Simulation summary

Task: estimate the DFT-PBEsol result for SiSe2 [C2/m].
Answer: compression modulus 56 GPa

Q: What does DFT-PBEsol give for RbBaAs [P-62m] (constrained to the KBaAs lattice)?
A: The compression modulus is 32 GPa.

Q: What does DFT-PBEsol give for Hf3ZrSi2Te2 [P3m1]?
A: The compression modulus is 112 GPa.

Task: estimate the SevenNet-0 (machine-learned potential) result for GaAlBP3 [Cm].
Answer: compression modulus 97 GPa

Q: What does DFT-r2SCAN give for Ta2TiGe3C6 [P3m1]?
A: The compression modulus is 186 GPa.

Q: What does DFT-PBEsol give for Hf3VCo2Ge3 [Amm2]?
A: The compression modulus is 178 GPa.

Task: estimate the PET-MAD-S 1.6 (machine-learned potential) result for Mg2Hg5STe6 [Cm].
Answer: compression modulus 39 GPa

Q: What does PET-OMat-S (machine-learned potential) give for Cu9AuSn2 [P4/mmm] (constrained to the Pd9AuSn2 lattice)?
A: The compression modulus is 43 GPa.

Task: estimate the GFN1-xTB (tight binding) result for Cu2ZnBr2I2 [P1].
Answer: compression modulus 23 GPa

Task: estimate the MACE-MPA-0 (machine-learned potential) result for MgCdY6Zn4 [P4/mmm].
Answer: compression modulus 52 GPa

Task: estimate the PET-OMat-S (machine-learned potential) result for HgZnS2 [P6_3mc] (constrained to the HgZnSe2 lattice).
Answer: compression modulus 26 GPa

Task: estimate the PET-MAD-S 1.6+D3(BJ) (machine-learned potential) result for BiSF [P63mc] (on the lattice of BiSeF).
Answer: compression modulus 18 GPa

Q: What does PET-OMAD-S (machine-learned potential) give for Cu4P3Te4 [P-1]?
A: The compression modulus is 40 GPa.

Task: estimate the DFT-PBEsol result for HfCo4Ge3 [I4/mmm].
Answer: compression modulus 193 GPa

Q: What does PET-MAD-S 1.6 (machine-learned potential) give for Rh8Ge [I4/mmm]?
A: The compression modulus is 228 GPa.

Task: estimate the DFT-r2SCAN result for Y2S2Se [Immm] (constrained to the Bi2S2Se lattice).
Answer: compression modulus 38 GPa

Q: What does PET-OMAD-S (machine-learned potential) give for Al2B5N4P3 [Imm2]?
A: The compression modulus is 194 GPa.

Q: What does SevenNet-0 (machine-learned potential) give for La2Ir4GaSi3 [P-4m2]?
A: The compression modulus is 150 GPa.

Task: estimate the PET-MAD-S 1.6 (machine-learned potential) result for Li3SbTe4 [Cmmm].
Answer: compression modulus 36 GPa

Task: estimate the DFT-PBEsol result for TiMnAu6 [C2/m].
Answer: compression modulus 167 GPa

Task: estimate the DFT-PBEsol result for CuCoSnS4 [Imma].
Answer: compression modulus 99 GPa

Q: What does DFT-PBEsol give for TaMnCoRh [I-4m2]?
A: The compression modulus is 222 GPa.

Q: What does SevenNet-0+D3(BJ) (machine-learned potential) give for C13H17F2N5O2Pt [P-1] (remark: doubtful: it relaxed to a cell whose proportions differ from the given one's by over 8%)?
A: The compression modulus is 13 GPa.

Task: estimate the DFT (LDA) result for NbNiAs [P-62m].
Answer: compression modulus 218 GPa

Q: What does PET-OMat-S (machine-learned potential) give for V5IrSi2 [P-4m2]?
A: The compression modulus is 208 GPa.

Q: What does DFT-PBEsol give for Sc3Ni2Hg [P4/mmm]?
A: The compression modulus is 107 GPa.

Task: estimate the DFT-r2SCAN result for Ta2MnIn [P4/mmm].
Answer: compression modulus 170 GPa

Q: What does PET-OMat-S (machine-learned potential) give for ZrV2S [Cmcm] (constrained to the ZrTi2S lattice)?
A: The compression modulus is 102 GPa.

Q: What does PET-MAD-S 1.6 (machine-learned potential) give for Y2AuMg [Fm-3m]?
A: The compression modulus is 59 GPa.

Task: estimate the PET-OMat-S (machine-learned potential) result for Fe5Pt6Ni [Cmmm].
Answer: compression modulus 194 GPa

Task: estimate the PET-OMat-S (machine-learned potential) result for LaPtGa2 [Cmmm].
Answer: compression modulus 87 GPa

Q: What does PET-MAD-S 1.6 (machine-learned potential) give for La2AsTe [Cmme]?
A: The compression modulus is 57 GPa.